Computed values

LDA predicts that CuCdMg2O4 (space group P4mm) (remark: doubtful: it includes the strain energy of another functional's geometry) has a formation energy of -1.55 eV/atom. r²SCAN gives ZnSnSeTe (space group P3m1) a formation energy of -0.36 eV/atom. PBE+U predicts that Cr3Co2O8 (space group P6_3mc) has a formation energy of -1.82 eV/atom. GGA-PBE predicts that Ta2LiNaO6 (space group R3) has a formation energy of -2.65 eV/atom. rSCAN gives TiGe3C4 (space group P3m1) (remark: doubtful: it includes the strain energy of another functional's geometry) a formation energy of 0.21 eV/atom. GGA-PBEsol gives V3TaO8 (space group Amm2) a formation energy of -2.45 eV/atom. GGA-PBEsol gives SnTiPb2O6 (space group R3m) a formation energy of -1.98 eV/atom. vdW-DF-cx gives RuPbO4 (space group Cmmm) a formation energy of -0.96 eV/atom. GGA-PBE predicts that SnPb (space group I-4m2) has a formation energy of 0.11 eV/atom. GGA-PBE gives Ge2SnTiO6 (space group P4/mmm) a formation energy of -1.49 eV/atom. SevenNet-l3i5 (machine-learned potential) gives Sc4O3S3 (space group P2/m) a formation energy of -2.42 eV/atom. GGA-PBEsol predicts that La5YO9 (space group R3) (remark: doubtful: it includes the strain energy of another functional's geometry) has a formation energy of -3.67 eV/atom. PBE+D3(BJ) gives ReMoS2Te2 (space group P-6m2) a formation energy of -0.31 eV/atom. r²SCAN gives Ag2In2IClBr2 (space group P4mm) a formation energy of -0.62 eV/atom. vdW-DF-cx predicts that TiHfN2 (space group P3m1) (remark: doubtful: it includes the strain energy of another functional's geometry) has a formation energy of -2.15 eV/atom. LDA predicts that RuNi (space group Pmm2) has a formation energy of 0.10 eV/atom. LDA predicts that MnSe (space group P63/mmc) has a formation energy of -0.21 eV/atom. Experimentally, MnSe (Fm-3m) has a formation enthalpy of -154.9 kJ/mol. GGA-PBE gives AlSc5N6 (space group C2/m) (remark: doubtful: it includes the strain energy of another functional's geometry) a formation energy of -1.77 eV/atom. LDA gives BiVP2Br2 (space group P-6m2) a formation energy of -0.42 eV/atom. GGA-PBEsol predicts that HfBeSi (space group P6_3/mmc) has a formation energy of -0.70 eV/atom. PET-OMAD-S (machine-learned potential) gives GaScY6N8 (space group R-3m) a formation energy of -1.65 eV/atom. GGA-PBEsol predicts that Co2MoTa (space group Cmmm) has a formation energy of -0.06 eV/atom. SevenNet-0 (machine-learned potential) gives AlCoIrW (space group P4mm) (remark: doubtful: it relaxed to a cell whose proportions differ from the given one's by over 8%) a formation energy of -0.39 eV/atom. GGA-PBE gives Pt3RuGeSi3 (space group Pm) a formation energy of -0.62 eV/atom. r²SCAN gives WSnNa6O8 (space group P2) (remark: doubtful: it includes the strain energy of another functional's geometry) a formation energy of -2.04 eV/atom. PBE+D3(BJ) predicts that Au2In (space group Amm2) (remark: doubtful: it includes the strain energy of another functional's geometry) has a formation energy of -0.10 eV/atom. rev-vdW-DF2 predicts that InN (space group F-43m) has a formation energy of -0.01 eV/atom. As measured, InN (P63mc) has a formation enthalpy of -4.2 kcal/mol, or -0.0911 eV/atom (298 K). PBE+D3(BJ) predicts that CdHgBr4 (space group P-4m2) has a formation energy of -0.81 eV/atom. PET-OMat-S (machine-learned potential) predicts that B2 RuSi has a formation energy of -0.62 eV/atom. Experiment gives RuSi (phase not stated) a formation enthalpy of -67 kJ/mol (298 K). SevenNet-0 (machine-learned potential) predicts that RbCdF3 (space group Pm-3m) has a formation energy of -2.44 eV/atom. PBE+D3(BJ) predicts that Ga2TeSe (space group P-6m2) has a formation energy of -0.41 eV/atom. PET-OMat-S (machine-learned potential) gives WTiZrC (space group P-6m2) a formation energy of -0.22 eV/atom.